First-principles data

- clean Ru(0001), C atom (in C14H17Ru; bonded to H, 2 C and Ru, and to Ru of the surface; one of 2 alike) of the adsorbed product of the step Ru(EtCp)2 → C14H17Ru* + H* (Ru(EtCp)2 dissociates at a C-H bond of an ethyl's CH3), coverage 0.99 × 10¹⁴ cm⁻²: PBEsol ΔSCF on r²SCAN+rVV10 geometries (remark: not checked against measurements; the product may have lower forms) core-level C 1s binding-energy shift (relative to C bonded to H, 2 C and Ru in gaseous Ru(EtCp)2, the lower in binding energy of 2 such, after adding the adsorbate-free surface's work function) 0.42 eV
- SiO2(101) (α-cristobalite, 4.9 single silanols/nm²), band of the O-H stretch of hydrogen-bonded OH bonded to Mo (one mode per cell) at the reacting site before the step O-MoCl3(OH)* + H2O → O-MoCl2(OH)2* + HCl (earlier: MoCl5 binds at O-H and loses Cl as HCl, then H2O replaces the grafted group's Cl with OH, releasing HCl), 1.6 nm² surface cell: PBEsol mean internuclear distance r of the bonds taking part in the stretch 1.037 angstrom
- periclase (magnesia), F-H pair (F_O–H_i), charge +1, spin 1/2, about C3v symmetry, nucleus: F with 1 H at 1.98 Å and 3 Mg at 2.05 Å, part of the defect, 1.98 Å from the atom with the most spin: DD-PBE0 on HSE06 geometries (remark: this charge is never the stable one) ¹⁹F isotropic hyperfine interaction A_iso 543 MHz, anisotropic hf coupling A_aniso of ¹⁹F (A∥ = A_iso + 2A_aniso) 92.8 MHz, N↑ − N↓ in the atom's Voronoi cell 0.048 electrons
- hydroxylated α-Al2O3(0001) surface with 15.3 bridging OH groups per nm², band of the antisymmetric Si-C stretch of CH3 bonded to Si (mixed with the Al-O stretch of OH bonded to two Al; rock of CH3 bonded to Si; 2 modes per cell) at the reacting site after the step O-H* + SiMe3(NMe2) → O-SiMe3* + HNMe2, 1.4 nm² surface cell: rev-vdW-DF2 (remark: such values missed their lab check in r2SCAN+rVV10; the product may have lower forms) harmonic vibrational frequency (intensity-weighted average) 643 cm^-1
- gaseous Si(OMe)3, name: trimethoxosilicon: G0W0@ωB97X-D3(BJ)//ωB97X-D3(BJ) (remark: not checked against measurements) binding energy of occupied level 7, counted from the highest, with levels of like energy grouped 15.2 eV, binding energy of occupied level 8, counted from the highest, with levels of like energy grouped 15.3 eV, binding energy of occupied level 9, counted from the highest, with levels of like energy grouped 15.8 eV, binding energy of occupied level 10, counted from the highest, with levels of like energy grouped 16.0 eV, binding energy of occupied level 11, counted from the highest, with levels of like energy grouped 16.6 eV, binding energy of occupied level 12, counted from the highest, with levels of like energy grouped 18.0 eV
- reaction SiH2Cl2* → SiH2Cl* + Cl* on Si-terminated PtSi(011) (axes b < a < c) precovered with 6.3 Cl per nm², supercell area of 1.58 nm²: RPBE//rev-vdW-DF2 (remark: not checked against measurements; the surface itself rearranges; the layer rearranges into a higher form than its reference, and a lower one may exist) surface reaction energy ΔE, each adsorbate in its own cell 1.63 eV
- Be at an Ru site in a-Ru70Ta30, sample mean, one value per site: RPBE on r²SCAN geometries (remark: not checked against measurements; a learned potential made the glass; sites were chosen for an easy hop of the host's atom) barrier to jump into a neighbouring Ru vacancy 0.35 eV
- amorphous In-Ga-Zn oxide (In:Ga:Zn = 2:1:2), Zn atom (with a share of the trapped electrons; neighbours O at 1.89, 2.04 and 2.07 Å; nearest metal In at 2.56 Å; 2.62 Å from the defect) at interstitial H (charge -1; as a hydroxyl; nearest metals Zn at 2.6 Å, Zn at 2.7 Å, In at 2.7 Å, Ga at 3.0 Å and Zn at 3.2 Å): LAK ΔSCF on r²SCAN geometries (remark: not checked against measurements; a learned potential made the glass; it may ionize in a larger cell; metals trap two of the electrons, and in HSE06 such forms are almost never as stable as charge +1; includes a lasting rearrangement of the glass; without the cell's charged background, about 0.2 eV higher per unit of positive charge) Zn 2p chemical shift in binding energy, referenced to the average of all Zn sites in the defect-free film -0.04 eV
- polar Pca2₁ phase of Hf0.5Zr0.5O2 with 3.12 cat.% Ca and 3.12 cat.% W, no applied stress, one SQS realization with cell contents Hf15Zr15CaWO64: r²SCAN+rVV10 (remark: not checked against measurements) isotropic aggregate bulk modulus, (K_V + K_R)/2 206 GPa, VRH shear modulus 110 GPa
- monoclinic gallium(III) oxide (space group C2/m, no. 12), β-Ga2O3 structure, b < c < a, β = 104°, uniaxial strain perpendicular to (010), in-plane lattice parameters fixed: RPBE (remark: past the first instability in r2SCAN) true tensile stress at 24% strain 25.8 GPa
- PtAl2 (space group Fm-3m), randomly placed Al vacancies, 5.8 per 100 lattice sites, or 9% of the Al sites: PBEsol (remark: the lattice partly rebuilt itself on relaxing; a cell changed shape, which a film might not allow) typical Pt–Pt NN distance 3.41 angstrom, typical d_NN(Pt→Al) 2.50 angstrom, typical Al–Al NN distance 2.81 angstrom
- short-circuited TiN(111)/Pca2_1-ZrO2(001)/TiN(111) heterostructure with each electrode terminated by its Ti plane, 8 cation planes thick, rock-salt TiN strained to fit the film, abrupt single-domain model, polarization counted from cubic fluorite, with 1/2 O removed for each outermost cation at its top interface, polarized toward the top interface: r²SCAN+rVV10 (remark: not checked against measurements; a band edge is near the Fermi level in r2SCAN+rVV10, so carriers may spill into the film) mid-film out-of-plane polarization as a fraction of the bulk value 85 %
- N diffusion along the coincidence interface of Ru(0001) with TiN(001), matched at 16:11 surface cells, rotated by 4.3°, TiN strained by 3.1% and -0.2%: r2SCAN (remark: this method missed its lab check; an idealized interface) Q ∥ [2-1-10] (incl. any defect formation) 1.47 eV, Q ∥ [01-10] (incl. any defect formation) 1.47 eV, activation energy in the easiest direction minus the bulk value 0.46 eV, difference between grain-boundary and bulk activation energies plus segregation energy (lowest-barrier direction) -0.85 eV
- amorphous Ga-Zn oxide (Ga:Zn = 1:1), Ga atom (bonded to 4 O; 3.71 Å from the defect) at an O vacancy holding one H (charge -1; as H on metal; the missing O was bonded to 2 Ga and 1 Zn; nearest metals Ga at 1.2 Å, Ga at 1.8 Å, Zn at 2.1 Å, Ga at 3.4 Å and Ga at 3.7 Å): HSE06 on r²SCAN geometries (remark: such values missed their lab check; a learned potential made the glass; metals trap two of the electrons) gallium-71 quadrupolar coupling C_Q 16.0 MHz
- gaseous Hf(EtCp)(NMe2)3, name: tris(dimethylamido)(ethylcyclopentadienyl)hafnium: G0W0@ωB97X-D3(BJ)//ωB97X-D3(BJ) (remark: not checked against measurements) binding energy of occupied level 1, counted from the highest, with levels of like energy grouped 7.3 eV, binding energy of occupied level 2, counted from the highest, with levels of like energy grouped 7.9 eV, binding energy of occupied level 3, counted from the highest, with levels of like energy grouped 8.0 eV, binding energy of occupied level 4, counted from the highest, with levels of like energy grouped 8.8 eV, binding energy of occupied level 5, counted from the highest, with levels of like energy grouped 10.8 eV, binding energy of occupied level 6, counted from the highest, with levels of like energy grouped 10.9 eV
- vacancy-compensated La-doped Pca2₁ Hf0.75Zr0.25O2, La on 6.25% of cation sites and vacancies on 1.56% of O sites, zero stress, single Hf23Zr7La2O63 SQS, homogeneous polarization switching via the tetragonal phase: LDA (remark: not checked against measurements; the tetragonal structure is distorted) barrier height for polarization switching 52.1 meV per formula unit, energy of the polarization-reversed state with respect to the starting state, for a fixed dopant arrangement 41.6 meV per formula unit, P_s along c (ΔP/2) 49.7 μC/cm²
- diamond-cubic germanium, C-P pair (C_Ge–P_Ge), μ_tot(q = +1) = 0 μB, μ_tot(q = 0) = 1 μB: HSE06 (remark: a lower electronic state was found; the pair isn't bound at some charges; from an extrapolated curve; such values missed their lab check) structural relaxation energy of the q = 0 state from the atomic positions of the q = +1 state 0.57 eV
- β-phase Si3N4 (0001) surface with areal densities of 6.0 NH2/nm² and 6.0 NH/nm², band of the antisymmetric Si-N stretch of N bonded to Hf and two Si (one mode per cell) at the reacting site after the step N-HfCl3* + N2H4 → N-HfCl2(NHNH2)* + HCl (earlier: HfCl4 binds at N-H and loses Cl as HCl), 1.5 nm² surface cell: r²SCAN+rVV10 (remark: not checked against measurements; the product may have lower forms) infrared intensity I_⊥ (per cell, field perpendicular to the surface plane) 51 km/mol
- SiF3-CH2SiH3 Si-C bond oxidation by peracetic acid (PAA) in water, cluster model of SiC or SiCO, 3 additional explicit water molecules, 1 M etchant, stepwise oxidation: PBE0-D3(BJ)/SMD//B3LYP-D4 (remark: this method missed its lab check; the change with temperature is unreliable) log10 of the Eyring rate constant per bond (s⁻¹) at 80 °C and 1 M etchant -5.7
- rutile germania (space group P4_2/mnm, no. 136), Mo diffusing interstitially, path: the lowest for long-range travel along one line, charge +2: r2SCAN (remark: a rival form or path lies close; the supercell may bias an open shell's anisotropy; not checked against measurements) E_m(ΔV/V_0 = -1.5%, hydrostatic strain) 1.771 eV, E_m(ΔV/V_0 = +1.5%, hydrostatic strain) 1.965 eV, diffusion barrier at -2% equibiaxial strain in the (001) plane 1.964 eV, diffusion barrier at +2% equibiaxial strain in the (001) plane 1.627 eV, migration energy at -1% strain under uniaxial stress along [100], most favorable orientation 1.872 eV, migration energy at +1% strain under uniaxial stress along [100], most favorable orientation 1.831 eV
- reaction Ti(CH3)2Cp2* → Ti(CH3)2(Cp)* + (Cp)* on Si-terminated C54-TiSi2(111) precovered with 13.2 H per nm², supercell area of 1.82 nm²: rev-vdW-DF2 (remark: this method missed its lab check on clean surfaces' barriers; the layer has a lower arrangement that the search missed; the surface itself rearranges; counts from the reactant's rearranged layer; the top may be too high, as its layer is in a higher form than the reactant's; the search may have missed a lower arrangement of the layer; may include a further rebuilding of the surface; a lower path may have been missed) E_a,app (from the gas-phase reactant) 1.22 eV
- rhombohedral LAO, Hf-Sr pair (Hf_Al–Sr_La), most stable geometry for each charge state: HSEsol (remark: not checked against measurements) (+1/0) defect level above the top of the valence band 0.06 eV
- ligand-exchange pathway from Al(CH3)2Cl + SiH(CH3)3 to AlH(CH3)2 + SiCl(CH3)3 in the gas phase: ωB97X-D3(BJ) length of the newly formed Al–H bond in the first product 1.59 angstrom, Mayer bond index for the Al-H bond formed in the first product 0.94, charge on Al in the first product from Hirshfeld population analysis 0.55 e, Si-Cl distance (new bond, second product) 2.08 angstrom, Mayer bond order of the new Si-Cl bond in the second product 1.09, Hirshfeld charge at the Si center of the second product 0.39 e
- clean rutile SnO2(110), ordered monolayer of the carboxylic acid C13H10O2 (R-COOH → RCOO* + H*, R = biphenyl-4-yl, H* on a surface anion), molecular coverage 2.33 nm⁻², 1 per periodic cell: optB88-vdW on rev-vdW-DF2 geometries (remark: this kind of calculation missed its lab check; sensitive to the slab's thickness; such changes were mostly too negative) ΔΦ (vacuum level shift, no band bending) -1.99 eV